DFT results

GGA-PBEsol gives a (101)-oriented tetragonal Ti₅Se₄ surface [I4/m, no. 87] (12.9 Å film) a calculated band gap Eg of 0.0 eV. HSE predicts that Ga on the Si site (GaSi) in hexagonal Zr₃C₂Si [P6₃/mmc, no. 194] (1 in 8) has an electronic density of states near the Fermi level (within about 0.4 eV) of 0.230 states/eV per atom. HSE gives a (112̄0)-oriented rhombohedral HfZr₂N surface [R3̄m, no. 166] (4.8 Å film) a calculated band gap Eg of 0.0 eV. r²SCAN gives a (100)-oriented triclinic Ag₃Zn₄Al₄ surface [P1̄, no. 2] (4.7 Å film) a γ_surf of 1.0 J/m2. r²SCAN predicts that tetragonal WCr₂PtN [P4/mmm, no. 123] has a lattice parameter along the a axis of 3.948 Å and a c-axis lattice parameter of 4.027 Å. DFT-LDA predicts that Te on the S site (TeS) in 2H-SnS₂ [P3̄m1, no. 164] (1 in 18) (remark: doubtful: it includes the strain energy of another functional's geometry) has a substitution energy of 0.9 eV. r²SCAN+rVV10+SOC predicts that the neutral Sr vacancy (VSr) in tetragonal SrLaY₂Co [P4/mmm, no. 123] (30-atom cell, from the pure elements) (remark: doubtful: it includes the strain energy of another functional's geometry) has an energy of formation of 1.3 eV. r²SCAN predicts that monoclinic ordered In₀.₅Ga₀.₅P₀.₇₅Sb₀.₂₅ [Pm, no. 6] has a calculated energy gap between occupied and unoccupied states of 0.000 eV. optPBE-vdW predicts that a (112̄0)-oriented hexagonal BaPdP surface [P6̄m2, no. 187] (4.2 Å film) (remark: doubtful: it includes the strain energy of another functional's geometry) has a γ_surf of 0.9 J/m2. HSE gives neutral Mg on the In site (MgIn) in trigonal Mg₃RhPt₂In₃ [P31m, no. 157] (54-atom cell) an electronic density of states near the Fermi level (within about 0.4 eV) of 0.346 states/eV per atom. GGA-PBEsol gives a (001)-oriented monoclinic IrBiP surface [P2₁/c, no. 14] (11.7 Å film) a γ_surf of 1.2 J/m2. GGA-PBEsol predicts that monoclinic Y₂Fe₂CSi₂ [C2/m, no. 12] has an electronic density of states near the Fermi level (within about 0.4 eV) of 0.483 states/eV per atom, a GH of 87.21 GPa, a Young's modulus (Voigt–Reuss–Hill average) of 216.3 GPa, a Voigt-Reuss-Hill Poisson ratio ν_VRH of 0.240, a polycrystalline longitudinal elastic wave velocity vl of 6.700 km/s and a shear sound speed (polycrystalline) of 3.918 km/s. GGA-PBEsol predicts that the neutral Tl vacancy (VTl) in triclinic TlBi₂Cl₇ [P1̄, no. 2] (40-atom cell) has an average nearest-neighbor outward relaxation at the defect site of 0.023 Å and a maximum atomic displacement in the host lattice of 1.135 Å. DFT-LDA predicts that a (100)-oriented orthorhombic Co₂Pd₆Ni surface [Fmmm, no. 69] (7.6 Å film) (remark: doubtful: it includes the strain energy of another functional's geometry) has a γ_surf of 2.4 J/m2. r²SCAN predicts that monoclinic HfTi₂VO₈ [Cm, no. 8] (remark: doubtful) has a calculated maximum bandgap in the neighbourhood of the Fermi energy of 1.906 eV. BEEF-vdW gives Ni on the In site (NiIn) in CuAu-type CuInS₂ (1 in 8) (remark: doubtful: it includes the strain energy of another functional's geometry) a substitution energy of 1.2 eV. DFT-LDA predicts that a (110)-oriented cubic Y₂PdGa surface [Fm3̄m, no. 225] (12.4 Å film) has a γ_surf of 1.2 J/m2. SOGGA predicts that a (110)-oriented cubic VRu₂Zn surface [Fm3̄m, no. 225] (8.4 Å film) has an electronic density of states near the Fermi level (within about 0.2 eV) of 0.835 states/eV per atom. r²SCAN predicts that tetragonal TaPt₆Al [P4/mmm, no. 123] has a lattice parameter along the a axis of 3.942 Å and a c-axis lattice parameter of 7.832 Å. DFT-LDA predicts that CuWS4 [C2/c] has an electronic density of states near the Fermi level (within about 0.4 eV) of 0.499 states/eV per atom. HLE17 predicts that a (010)-oriented orthorhombic TlI₃ surface [Pnma, no. 62] (12.4 Å film) has an ionisation energy of 7.4 eV. r²SCAN predicts that Ga on the Sn site (GaSn) (site 2 of 4) in monoclinic La₃Ru₂Sn₇ [P2/m, no. 10] (1 in 14) has an electronic density of states near the Fermi level (within about 0.4 eV) of 0.599 states/eV per atom. HSE12 gives a (112̄0)-oriented hexagonal CaZnGe surface [P6₃/mmc, no. 194] (4.2 Å film) a calculated lowest direct bandgap of 0.402 eV. v2-sregTM predicts that tetragonal Cr₂Co [I4/mmm, no. 139] has an electronic density of states near the Fermi level (within about 0.4 eV) of 0.887 states/eV per atom. HSE gives Cl on the O site (ClO) in cubic Ni₃AuO [Pm3̄m, no. 221] (1 in 7) a substitution energy of 2.6 eV. r²SCAN+rVV10 gives tetragonal Ti₂FePtSb₂ [I4̄2d, no. 122] (remark: doubtful) a mh* (harmonic average over directions) of 0.658 mₑ. GGA-PBEsol predicts that the (11-20) surface of Ge9C [R3m] (3.9 Å film) has a calculated band gap Eg of 0.4 eV. r²SCAN gives Ta on the vanadium site (Ta_V) in A-site-ordered perovskite CaPd₃V₄O₁₂ (1 in 8) a lattice parameter along the a axis of 7.438 Å, an average bond length at the dopant site (6 nearest neighbors) of 1.980 Å and a lattice volume change on a per-atom basis of 1.983 %. TM gives a (100)-oriented monoclinic Ru₅Rh surface [C2/m, no. 12] (14.1 Å film) an E_vac − EF of 4.7 eV. HSE predicts that Fe on the Mn site (FeMn) in monoclinic Na₂MnSnO₄ [P2/m, no. 10] (1 in 4) has an electronic density of states near the Fermi level (within about 0.4 eV) of 0.004 states/eV per atom, a net magnetic moment of the simulation cell (spin only) of 19 μB and a largest single-site spin moment (m_max) of 4.422 μB. PBEsol+DMFT predicts that a neutral S vacancy (next to 3 Mn) in TaMn2S6 [C2/m] (27-atom cell) has a highest long-lived on-site d-electron moment in the paramagnetic (PM) phase of 3.414 μB and a largest equal-time local magnetic moment of any d shell of 3.605 μB. HSE gives a (100)-oriented tetragonal YScIn₂N₄ surface [I4̄m2, no. 119] (11.8 Å film) an ionisation energy of 4.3 eV.